Computed values

Ti3Sn (Cmcm, No. 63) by r2SCAN → longest distance from Ti to its first shell of neighbours 3.055 Å
ZrIrAl (P-62m) by PBEsol → density of states within about 0.2 eV of the Fermi level 0.568 states/eV per atom
Pt3PdCo4 (P4mm, No. 99) by PET-OMat-S (machine-learned potential) (remark: without LO-TO splitting) → highest zone-center phonon 248 cm⁻¹
Pb2ZrSnO6 (Pmm2), +2% biaxial strain in the (001) plane by HSE06 (remark: doubtful) → hole mass (harmonic mean over directions) 1.074 m_e
Sr2PbSnO (P4/mmm, No. 123) by r2SCAN → volume 26.5 Å³ per atom
CaCoGe (Pnma, No. 62), at 6 GPa by LDA → density of states within about 0.4 eV of the Fermi level 0.721 states/eV per atom
Ca2Co3Cd (R-3m, No. 166), 120° spin structure by HISS → density of states within about 0.2 eV of the Fermi level 0.352 states/eV per atom, largest spin moment on one atom 1.911 μB
Pb2SiGe2 (Cm, No. 8) by r2SCAN → lattice constant a 22.67 Å, lattice constant b 4.231 Å, lattice constant c 6.216 Å, density 6.791 g/cm³, mean distance to the nearest neighbour 2.541 Å, β of the conventional cell 105.4 °